First-principles data

Calculations on a C atom (bonded to O and 2 C, and to Ge of the surface) of intact adsorbed hexafluoroacetylacetone (enol) on adsorbate-free Ge(100) with buckled Ge-Ge dimers in a p(2×2) arrangement (θ = 0.78 nm⁻²) with r2SCAN+rVV10 yield a C-O bond distance of 1.42 angstrom, a min. C-C bond distance of 1.49 angstrom, a longest C–C bond of 1.52 angstrom, a C–Ge(surf) bond length of 2.06 angstrom and a vertical distance above the highest heavy atom of the adsorbate-free surface of 1.5 angstrom. With r2SCAN+rVV10, we obtain for a C atom (bonded to O and Co, and to Ti of the surface; one of 2 alike) of intact adsorbed CoCp(CO)2 on clean TiN(100) slab (θ = 0.86 nm⁻²) (remark: partly dissociated, with a bond stretched by over 18%) a C-O bond distance of 1.16 angstrom, a C-Co bond distance of 1.74 angstrom, a C–Ti(surf) bond length of 2.63 angstrom and a vertical distance above the highest heavy atom of the adsorbate-free surface of 2.5 angstrom. With r2SCAN+rVV10, we obtain for a C atom (in C5H7O2; bonded to O and 2 C, and to Rh of the surface; one of 2 alike) of the adsorbed product of the step Cu(acac)2 → Cu(acac)* + acac* on clean Rh(111) (θ = 1.01 nm⁻²) (remark: the product may have lower forms) a C-O bond distance of 1.38 angstrom, a min. C-C bond distance of 1.49 angstrom, a longest C–C bond of 1.51 angstrom, a C–Rh(surf) bond length of 2.08 angstrom and a vertical distance above the highest heavy atom of the adsorbate-free surface of 2.0 angstrom. With r2SCAN+rVV10, we obtain for a C atom (bonded to O and Ru, and to 3 Mo of the surface; one of 2 alike) of intact adsorbed tricarbonyl(1,3-cyclohexadiene)ruthenium on Mo(110) surface with a 1/2 ML (2×1) oxygen overlayer in threefold sites (θ = 0.89 nm⁻²) (remark: a bond of the surface opens) a C-O bond distance of 1.33 angstrom, a C-Ru bond distance of 1.97 angstrom, a d_min(C_ads–Mo_surf) of 2.13 angstrom, a max. C-Mo bond length (adsorbate-substrate) of 2.46 angstrom and a vertical distance above the highest heavy atom of the adsorbate-free surface of 0.3 angstrom.